Calculated properties

r2SCAN predicts that Mo6TlSe6S2 [R-3] has an energy of formation of -0.66 eV/atom.
r2SCAN+U gives CoNaF3 [P2_1/m] an energy of formation of -2.61 eV/atom.
r2SCAN+rVV10 gives MgH4TeO6 [P1] an energy of formation of -1.43 eV/atom.
r2SCANh gives matlockite-type bismuthyl iodide an energy of formation of -1.02 eV/atom.
r2SCAN+rVV10 predicts that YNaTeSe [P3m1] has an energy of formation of -1.76 eV/atom.
r2SCAN+U+rVV10 predicts that MnO(OH)2 (manganous acid) [Cc] has an energy of formation of -1.39 eV/atom.
r2SCAN gives Ni11Ga9 [P4/m] (no spin) an energy of formation of -0.34 eV/atom.
r2SCAN+rVV10 gives Sr2BaBr6 [I4/mmm] an energy of formation of -2.44 eV/atom.